Experiment gives LiAlO2 (P41212) a = 5.181, c = 6.309 Å (γ-NaAlO2 type). When tetragonal lithium metaaluminate (P4₁2₁2, no. 92) is calculated with rev-vdW-DF2, the length of lattice vector a is 5.192 angstrom and the lattice constant c is 6.278 angstrom.

We ran r2SCANh on CrB-type HfPt and found that its length of lattice vector a is 3.346 angstrom, its lattice parameter b is 10.349 angstrom and its lattice constant c is 4.288 angstrom.